DFT results

Compound & System & Functional & Remark & Result \\
\hline
β-Si3N4(0001) with 6.0 NH2 and 6.0 NH per nm² & etch step (*N)2(*NH)Si(NH2) + HF(g) + NH3(g) → (*N)(*NH)SiF(NH2) + *NH + NH3(g) (HF breaking the Si-N back bond (to *N), with NH3 as the proton's relay), 1.50 nm² cell & HSE06-D3(BJ)//r2SCAN+rVV10 & r2SCAN+rVV10 missed its lab check on barriers & barrier height measured from the adsorbed state 1.85 eV; relative energy of the transition state, with the separated reactants as zero 0.68 eV \\
H-terminated Si0.5Ge0.5(001)-(2×1) at the in-plane lattice parameter of Si (−2.0% strain) & reaction H* + H* → H2(g) (recombinative desorption) at the two atoms of one dimer (Si-H and Ge-H), 2.36 nm² cell & HSE06-D3(BJ)//r2SCAN+rVV10 with a ωB97M-V cluster correction & r2SCAN+rVV10 missed its lab check on barriers; a higher saddle may lie on the way; one random arrangement of the alloy; other bonds change too; the surface rearranged as it relaxed & Ea 2.44 eV; ΔE‡_rev (adsorbed products) 0.67 eV \\